A surface Ta atom (bonded to 5 N, and to Si of the adsorbate; 0.5 Å below the adsorbate-free surface's top heavy atom; one of 2 alike) beside reacted Si2H6 (split into 2 × SiH3 (on Ta)) on clean cubic TaN(100) in a distorted geometry (areal coverage of 0.65 per square nanometer) was studied in r2SCAN ΔSCF on r2SCAN+rVV10 geometries (remark: its lab check passed, but had no case like this; the thin slab distorts; the surface is metastable, as it has a lower form; the slab is probably too thin, so it may be 0.4 eV off; other products may be lower), where its Ta 4f7/2 core-level shift with respect to the substrate line equals -0.42 eV, its initial-state term of ΔEB(Ta 4f7/2) relative to the substrate line equals -0.57 eV and its relaxation contribution to the Ta 4f7/2 chemical shift with respect to the substrate peak equals 0.15 eV.